CaNdO2 (space group I41/amd)
functional: r2SCAN
bulk modulus: 132 GPa

CsRb2GaOS2 (space group P21/c)
functional: r2SCAN
bulk modulus: 23 GPa

Al₃Ti₄N₇ (space group P3m1, No. 156)
functional: r2SCAN
bulk modulus: 242 GPa

HfWNi₂B₂ (space group Pmn2₁, No. 31)
functional: r2SCAN
bulk modulus: 273 GPa